Si-site P at the symmetric tilt grain boundary with (114) boundary plane and [1$\bar{1}$0] tilt axis in C11b MoSi$_{2}$, solute swapped for a Si atom 1.6 Å from the plane of the boundary, one per 0.81 nm² of boundary area by r2SCAN (remark: not checked against measurements) => energy change on moving the solute from a substitutional site in bulk MoSi$_{2}$ to the segregation site -0.20 eV